DFT results

r²SCAN+rVV10 run on fcc rhodium(110) with a rhombohedral lithium tantalate (11-20) overlayer (remark: this method missed its lab check) finished: film electronic permittivity (out-of-plane) = 4.68
r²SCAN+rVV10 run on cubic titanium nitride (100) with a rhombohedral lithium tantalate (11-20) overlayer (remark: this method missed its lab check) finished: film electronic permittivity (out-of-plane) = 4.70
r²SCAN+rVV10 run on α-W(110) with a pyrochlore lanthanum zirconate (110) overlayer (remark: this method missed its lab check) finished: film electronic permittivity (out-of-plane) = 4.49
r²SCAN+rVV10 run on tetragonal tungsten disilicide (001) with a tetragonal Zr3GeO8(001) overlayer (remark: this method missed its lab check) finished: film electronic permittivity (out-of-plane) = 4.56
r²SCAN+rVV10 run on cubic iridium(100) with a zircon-type hafnium silicate (101) overlayer (remark: this method missed its lab check) finished: film electronic permittivity (out-of-plane) = 3.77
r²SCAN+rVV10 run on bcc molybdenum(100) with a ferroelectric orthorhombic zirconia(100) overlayer (remark: this method missed its lab check) finished: film electronic permittivity (out-of-plane) = 4.91
r²SCAN+rVV10 run on monolayer indium monoselenide with a trigonal calcium hydroxide (0001) overlayer (remark: this method missed its lab check) finished: film electronic permittivity (out-of-plane) = 2.49
r²SCAN+rVV10 run on cubic nickel monoaluminide (110) with an orthorhombic Si2CN4(100) overlayer (remark: this method missed its lab check) finished: film electronic permittivity (out-of-plane) = 2.89